DFT results

Formula, Space group, System, lab value, Functional, Remark, Result
AlIn3PAs3, "Pm, #6", at 3 GPa, -, DFT (PBE), -, d_max from P to its first coordination shell 2.559 Å; change in cell volume -4.641 %
Ca6CAs2Te, "P4/mmm, #123", -, -, DFT (PBEsol), -, "calculated density 2.863 g/cm3; mean NN distance 2.895 Å; unit-cell edge length a 5.287 Å; unit cell dimension c 10.99 Å; ⟨d_NN⟩ (As site, 6-fold coordination) 2.730 Å"
lead sulfide (PbS), "P6_3/mmc, #194", -, PbS (Fm-3m): density 7.61 g/cm³ (298 K), DFT (PBEsol), -, calculated density 7.625 g/cm3; mean NN distance 2.970 Å; unit-cell edge length a 4.067 Å; unit cell dimension c 7.274 Å; shortest interatomic distance involving Pb 2.970 Å
PdCoSi4, R-3m, -, -, DFT (PBE), doubtful: it includes the strain energy of another functional's geometry, formation energy from the elements -0.3 eV atom⁻¹